First-principles data

| Compound | System | Functional | Remark | Result |
|---|---|---|---|---|
| bare Al(111) | surface Al atom (bonded to 6 Al, and to C of the adsorbate; 0.6 Å above the adsorbate-free surface's top heavy atom; one of 2 alike) beside the adsorbed product of the step AlMe2* → AlMe* + Me* (earlier: AlMe3 monomer dissociates at its bond to Me), coverage 0.91 per nm² | r²SCAN ΔSCF on r²SCAN+rVV10 geometries | its lab check passed, but had no case like this; the product may have lower forms | BE(Al 2p3/2) relative to the Fermi edge with single-line experimental calibration 72.61 eV; Al 2p3/2 BE shift from the substrate signal -0.04 eV; initial-state contribution to the substrate-referenced aluminum 2p3/2 binding-energy shift -0.12 eV; Al 2p3/2 final-state shift vs. the substrate line 0.08 eV |
| bare, unpassivated amorphous Al$_2$O$_3$ | surface Al atom (bonded to 4 O, and to P of the adsorbate; 1.2 Å below the adsorbate-free surface's top heavy atom) beside intact adsorbed PH3, surface coverage 0.90 nm⁻² | HSE06 ΔSCF on r²SCAN+rVV10 geometries | its lab check passed, but had no case like this; one small patch, and a learned potential made the glass; its calibration, in a metal, may not carry over | binding energy E$_b$ of the aluminum 2p3/2 level with respect to the vacuum level of the surface without adsorbates (calibrated to one measured line) 80.19 eV |